[r2SCAN on HSE06 geometries] wurtzite AlN (P63mc), S on N's site next to a vacancy of N, charge +1, spin 1/2, about C1 symmetry, nucleus: Al with 3 N at 1.87 to 1.91 Å, 3.11 Å from the atom with the most spin (remark: the isotropic part lacks core polarization): a_iso(²⁷Al) = 196 MHz, ²⁷Al anisotropic hyperfine constant b (A∥ = a + 2b) = 13.2 MHz
[DD-PBE0 on HSE06 geometries] α-Al2O3 (R-3c), Ga on Al's site next to interstitial Cu, charge 0, spin 1/2, about C3 symmetry, nucleus: Al with 6 O at 1.87 to 1.95 Å and 1 Cu at 2.28 Å, 4.37 Å from the atom with the most spin (remark: this charge is never the stable one; the isotropic part lacks core polarization): a_iso(²⁷Al) = 4.86 MHz, ²⁷Al anisotropic hyperfine constant b (A∥ = a + 2b) = 0.73 MHz